Computed values

Crystal	Case	Functional	Remark	Quadrupole coupling C_Q of ²H [MHz]	Field-gradient asymmetry η
a-InGaO (In:Ga = 3:1)	H atom (neighbours In at 1.89 Å (which has 5 O), In at 2.04 Å (5 O); nearest O at 2.52 and 2.67 Å) at interstitial H (charge -1; as H on metal; nearest metals In at 1.9 Å, In at 2.0 Å, Ga at 2.8 Å, Ga at 3.2 Å and In at 3.4 Å)	HSE06 on r2SCAN geometries	such values missed their lab check, which had only other elements; a learned potential made the glass; usually not the lowest form at this charge	0.063	0.05
amorphous In-Zn oxide (In:Zn = 1:3)	H atom (of a hydroxyl; nearest O at 0.970 and 2.19 Å; its O has Zn at 2.04 Å (which has 5 O), Zn at 2.10 Å (4 O), In at 2.32 Å (6 O)) at interstitial H (charge +1; as a hydroxyl; nearest metals Zn at 2.4 Å, Zn at 2.4 Å, Zn at 2.4 Å, In at 2.5 Å and In at 2.7 Å)	HSE06 on r2SCAN geometries	such values missed their lab check, which had only other elements; a learned potential made the glass	0.285	0.04
melt-quenched amorphous InGaZnO4 (quench rate 3 K/ps)	H atom (neighbours In at 1.85 Å (which has 5 O), In at 2.04 Å (5 O); nearest O at 2.44 and 2.69 Å) at an O vacancy holding one H (charge +1; as H on metal; the missing O was bonded to 3 In; nearest metals In at 1.9 Å, In at 2.2 Å, In at 2.3 Å, Ga at 2.9 Å and Ga at 3.5 Å)	HSE06 on r2SCAN geometries	such values missed their lab check, which had only other elements; a learned potential made the glass	0.060	0.22
amorphous In-Ga-Zn-O (In:Ga:Zn = 3:1:1)	H atom (of a hydroxyl; nearest O at 0.970 and 2.98 Å; its O has In at 2.20 Å (which has 6 O), In at 2.24 Å (6 O)) at interstitial H (charge -1; as a hydroxyl; nearest metals In at 2.6 Å, In at 2.6 Å, In at 3.2 Å, Ga at 3.3 Å and Zn at 3.7 Å)	r²SCAN	such values missed their lab check, which had only other elements; a learned potential made the glass; metals trap two of the electrons, and in HSE06 such forms are almost never as stable as charge +1	0.295	0.07
amorphous In-Ga-Zn-O (In:Ga:Zn = 5:1:3)	H atom (neighbours In at 1.86 Å (which has 5 O), In at 1.96 Å (4 O); nearest O at 2.52 and 2.77 Å) at an O vacancy holding one H (charge +1; as H on metal; the missing O was bonded to 3 In and 1 Zn; nearest metals In at 2.0 Å, In at 2.2 Å, Zn at 2.2 Å, In at 2.7 Å and In at 3.5 Å)	HSE06 on r2SCAN geometries	such values missed their lab check, which had only other elements; a learned potential made the glass	0.067	0.10
a-InGaO (In:Ga = 1:2)	H atom (neighbours In at 1.90 Å (which has 6 O), In at 1.98 Å (4 O), In at 2.45 Å (5 O); nearest O at 2.39 and 2.57 Å) at an O vacancy holding one H (charge +1; as H on metal; the missing O was bonded to 4 In; nearest metals In at 2.1 Å, In at 2.2 Å, In at 2.3 Å, Ga at 3.3 Å and In at 3.6 Å)	LAK on r2SCAN geometries	such values missed their lab check, which had only other elements; a learned potential made the glass	0.052	0.20
amorphous In-Ga-Zn oxide (In:Ga:Zn = 3:2:1)	H atom (neighbours In at 1.94 Å (which has 5 O), Ga at 2.05 Å (5 O), In at 2.29 Å (5 O); nearest O at 2.59 and 2.61 Å) at an O vacancy holding one H (charge -1; as H on metal; the missing O was bonded to 3 In and 1 Ga; nearest metals Ga at 2.0 Å, In at 2.3 Å, In at 2.3 Å, In at 2.8 Å and Zn at 3.5 Å)	LAK on r2SCAN geometries	such values missed their lab check, which had only other elements; a learned potential made the glass; it may ionize in a larger cell; metals trap two of the electrons, and in HSE06 such forms are almost never as stable as charge +1; includes a lasting rearrangement of the glass	0.024	0.53
a-InZnO (In:Zn = 1:5)	H atom (neighbours Zn at 1.71 Å (which has 3 O), In at 1.94 Å (4 O), Zn at 1.98 Å (3 O); nearest O at 2.66 and 2.69 Å; H at 2.12 Å) at an O vacancy holding two H (charge 0; as two H on metals; the missing O was bonded to 1 In and 3 Zn; nearest metals Zn at 2.0 Å, Zn at 2.1 Å, In at 2.4 Å, Zn at 2.6 Å and Zn at 2.6 Å)	LAK on r2SCAN geometries	such values missed their lab check, which had only other elements; a learned potential made the glass	0.054	0.68